First-principles data

crystal, space group, system, experiment, theory, remark, result
ScZr4In, "C2/m, monoclinic", "scandium-site niobium, on 1 of 6 sublattice sites", -, BEEF-vdW, -, DOS near EF (about ±0.4 eV) 1.203 states/eV per atom
LaPtSn, "P31m, trigonal", "neutral tin vacancy, supercell size: 27 atoms", -, r2SCAN, -, DOS near EF (about ±0.4 eV) 0.433 states/eV per atom
Ni5Cu6, "C2/m, monoclinic", -, -, MS-PBEl, -, DOS near EF (about ±0.4 eV) 1.132 states/eV per atom
Nb3Ru, "P4/mmm, tetragonal", -, -, HSE06, -, DOS near EF (about ±0.4 eV) 0.455 states/eV per atom
CoPt3, Pm-3m, -, "ordered moment 1.64 μB (Cu3Au type, for Co, atomically ordered)", r2SCAN+rVV10, -, DOS near EF (about ±0.4 eV) 0.788 states/eV per atom; spin polarization P close to the Fermi level -19.01 %; highest spin moment of any atom 2.280 Bohr magnetons
La2AuAl6Ge4, "R-3m, rhombohedral", "neutral aluminum-on-germanium antisite defect (site 1 of 2), supercell size: 52 atoms", -, r2SCAN, -, DOS near EF (about ±0.4 eV) 0.263 states/eV per atom
V2ReMoS8, Pmm2, "neutral O interstitial, 24-atom cell", -, r2SCAN, -, DOS near EF (about ±0.4 eV) 0.310 states/eV per atom
TaW3Se5Te3, "P3m1, trigonal", -, -, MVS, -, DOS near EF (about ±0.4 eV) 0.208 states/eV per atom
TiAl3-type Pd3In, I4/mmm, -, -, LDA (VWN), -, DOS near EF (about ±0.4 eV) 0.590 states/eV per atom
HfZrSbAs, P-3m1, -, -, LDA, -, DOS near EF (about ±0.4 eV) 0.319 states/eV per atom
CuFeSb, R-3m, "Co substituting for Fe, 1 in 8", -, PBEsol, -, DOS near EF (about ±0.4 eV) 0.768 states/eV per atom; spin polarization P close to the Fermi level -34.76 %; net spin magnetisation per cell 11.76 Bohr magnetons; highest spin moment of any atom 1.811 Bohr magnetons
RuNi4, "I4/m, tetragonal", "neutral interstitial carbon, supercell size: 30 atoms", -, AM05, "doubtful: the average over energy may be far from the value at the Fermi level itself, and can even change the other way", DOS near EF (about ±0.4 eV) 1.506 states/eV per atom
Zr4NbCN4, "R-3m, rhombohedral", -, -, TM, -, DOS near EF (about ±0.4 eV) 0.327 states/eV per atom
TiAgCu4, "F-43m, cubic", "copper-site gold, on 1 of 16 sublattice sites", -, PBEsol, -, DOS near EF (about ±0.4 eV) 0.619 states/eV per atom
WFePd6, "P4/mmm, tetragonal", "iron-site manganese, on 1 of 4 sublattice sites", -, r2SCAN, -, DOS near EF (about ±0.4 eV) 0.605 states/eV per atom; spin polarization P close to the Fermi level -19.74 %; net spin magnetisation per cell 18.67 Bohr magnetons; highest spin moment of any atom 4.410 Bohr magnetons
Pt2NiAl3, "P-4m2, tetragonal", -, -, HSE06, -, DOS near EF (about ±0.4 eV) 0.368 states/eV per atom